elementary step CCC* + * → C2* + C* on Mo(110) by optB88-vdW//rev-vdW-DF2 (remark: not checked against measurements) → energy change of the surface reaction, each species adsorbed on its own -0.78 eV
cyclo[CCCH2CH2CCHCHCH2]* + O* → cyclo[CCCH2CHCCHCHCH2]* + OH* on Rh(211) by RPBE//rev-vdW-DF2 (remark: not checked against measurements) → energy change of the surface reaction, each species adsorbed on its own -0.15 eV
reaction RuO(dmbd)* → RuO* + dmbd* on Ru(10-11), dmbd: 2,3-dimethylbutadiene by rev-vdW-DF2 (remark: this method puts whole depositions too far uphill) → energy change of the surface reaction, each species adsorbed on its own -0.17 eV
Cl-covered Si0.5Ge0.5(100) surface (2×1, 1 Cl on each dimer atom), etch step (*Ge)2(*GeCl)SiCl → the surface without it + SiCl2(g) (SiCl2 leaving, with its neighbour's Cl), at the Si that starts bonded to Cl at 2.04, Ge at 2.38, Ge at 2.39 and Ge at 2.46 Å, whose 2.39 Å bond breaks, whose 2.38 Å bond breaks, whose 2.46 Å bond breaks, 1.22 nm² cell by r²SCAN+rVV10 (remark: not checked against measurements; for the first to leave a perfect terrace; one random arrangement of the alloy) → reaction energy (to the adsorbed products, before desorption) 3.46 eV
surface dissociation step CH3NCH2* + * → CH3NCH* + H* on Hf/N-terminated HfN(100) by rev-vdW-DF2 (remark: not checked against measurements; the program warned about an electronic state) → energy change of the surface reaction, each species adsorbed on its own 0.15 eV
reaction star-C4* → CCC* + C* on Ru/Si-terminated CsCl-type RuSi(110), star-C4: three bare carbon atoms around a fourth by r²SCAN+rVV10//rev-vdW-DF2 (remark: not checked against measurements) → energy change of the surface reaction, each species adsorbed on its own -0.39 eV
SiOCH, modeled as methylated amorphous SiO2 with 2.8 Si-CH3 and 1.4 OH per nm², reaction O-H* + Ru(EtCp)(dmpd) → O-Ru(EtCp)* + Hdmpd (Ru(EtCp)(dmpd) = (2,4-dimethylpentadienyl)(ethylcyclopentadienyl)ruthenium) at a full inhibitor layer of butylphosphonic acid (bound by BuPO3H2 + OH* → PC4H10O3* + H2O; 0.7 per nm²), supercell area of 1.45 nm² by r²SCAN+rVV10 (remark: not checked against measurements; one patch of a glass that a learned potential made; the slab may have a lower form) → energy change of reaction from isolated reactants to adsorbed products 0.41 eV, E(separated products) − E(separated reactants) 1.71 eV
surface dissociation step Ti(NH)I2* + * → TiNI2* + H* on N/Ti-terminated TiN(100) by r²SCAN+rVV10//rev-vdW-DF2 (remark: this method puts whole depositions too far uphill) → energy change of the surface reaction, each species adsorbed on its own 0.59 eV